Computed values

[r²SCAN+rVV10] Cl6Hg4Ta (C2/m): ΔE vs. competing phases = 6 meV per atom, Fermi-level density of states = 0.12 per eV per atom
[r²SCAN+rVV10] Cs2AuF (Pmmm): ΔE vs. competing phases = 33 meV per atom
[r²SCAN] Ca3PbSn2 (Cmcm): ΔE vs. competing phases = 2 meV per atom, crystal binding energy relative to isolated atoms = 3.31 eV atom⁻¹
[r²SCAN] Tl2Te3 (Pnma): ΔE vs. competing phases = 9 meV per atom